bare Co(0001) surface, ordered monolayer of the carboxylic acid C9H18O2 (R-COOH → RCOO* + ½ H2, R = octyl), 5.44 molecules per nm², 2 per cell; r²SCAN+rVV10 on rev-vdW-DF2 geometries (remark: not checked against measurements; uncertain by about 0.2 μB); change in spin moment of the ferromagnetic slab upon adsorption 0.2 μB per molecule